Calculated properties

Task: estimate the HSE06 result for Ba1 Hf1 O8 Sb2 (space group C2/m).
Answer: unit-cell parameter a 8.876 Å, lattice parameter b 5.927 Å, c 8.000 Å, density 5.427 g/cm3, average nearest-neighbor distance 1.951 Å and conventional-cell β 92.11 degrees

Task: estimate the r2SCAN+rVV10 result for Sr2Al2O5 (space group Immm).
Answer: calculated band-gap energy 2.69 eV